Calculated properties

Task: estimate the HSE06+D3(BJ) result for a neutral Se antisite on the Te site (SeTe) (site 2 of 2) in ordered PtSSe0.6Te0.4 (space group P3m1, No. 156) (45-atom cell).
Answer: density of states within about 0.4 eV of the Fermi energy 0.174 states/eV per atom

Task: estimate the mTASK result for Ni2PdIrSi2 (space group P4mm, No. 99).
Answer: density of states within about 0.4 eV of the Fermi energy 0.338 states/eV per atom